According to HSE06, Mg5InGa6Al3Te20 (No. 5) has a theoretical energy band gap of 2.26 eV.